2H-TaS₂, neutral S monovacancy, 24-atom cell
functional: DFT-PBEsol
remark: doubtful
electronic density of states near the Fermi level (within about 0.4 eV): 0.488 states/eV per atom